| Crystal | Space group | Case | Functional | Mean density of states in a window of roughly ±0.4 eV centred on EF [states/eV per atom] | Spin polarisation of the electronic states near the Fermi level [%] | Total spin magnetic moment of the cell [μB] | Maximum site-projected spin moment [μB] |
|---|---|---|---|---|---|---|---|
| NbVS5 | P21/m | W substituting for V, 1 in 4 | r²SCAN | 0.244 | 18.69 | 2.405 | 1.442 |